In1 La2 Pd2 (P4/mbm) | r2SCAN meta-GGA | shear modulus μ: 27 GPa | E: 73 GPa
CaMn3(P2O7)2 (P21/c) | r2SCAN meta-GGA | shear modulus μ: 42 GPa | E: 110 GPa
Al3 Pd1 Ti2 (P6$_3$/mmc) | r2SCAN meta-GGA | shear modulus μ: 88 GPa | E: 217 GPa
Zr2Ni3As3 (Pnma) | r2SCAN meta-GGA | shear modulus μ: 72 GPa | E: 187 GPa